According to DFT (r2SCAN), GaO (Imm2) has a magnetic moment of 0.00 μB/atom.
At the DFT (r2SCAN) level, LiGeS (P-3m1) shows a magnetic moment of 0.00 μB/atom.
At the DFT (r2SCAN) level, Li8Ag4BiSb3 (P-43m) shows a magnetic moment of 0.00 μB/atom.
According to DFT (r2SCAN), B2O3 (Aea2) has a magnetic moment of 0.00 μB/atom.
At the r2SCAN+U level, Ag4PbNiO6 (P312) shows a magnetic moment of 0.00 μB/atom.
According to DFT (r2SCAN), LaN (R3m) has a magnetic moment of 0.00 μB/atom.
According to DFT (r2SCAN), MgTa3N4 (Pmma) has a magnetic moment of 0.00 μB/atom.
According to DFT (r2SCAN), C15 TaV2 (Fd-3m) has a magnetic moment of 0.00 μB/atom.
At the DFT (r2SCAN) level, LiSm3SnSe3S4 (P63) (remark: 4f moments left out) shows a magnetic moment of 0.00 μB/atom.
According to r2SCAN+U, Gd2Bi2Ti3O12 (Pc) has a magnetic moment of 0.00 μB/atom.
At the r2SCAN+rVV10 level, SiSF8 (P21/m) shows a magnetic moment of 0.00 μB/atom.
At the DFT (r2SCAN) level, Sn7GeSe16 (R-3m) shows a magnetic moment of 0.00 μB/atom.
According to r2SCAN+rVV10, PtTe5 (C2/m) has a magnetic moment of 0.00 μB/atom.
According to r2SCAN+U, ZnFeO(PO4) (Cc) has a magnetic moment of 0.00 μB/atom.
At the HSE06+D3 level, (SF3)(BF4) (I-4) shows a magnetic moment of 0.00 μB/atom.
According to DFT (r2SCAN), Cu3GaTe2I2 (P-4m2) has a magnetic moment of 0.00 μB/atom.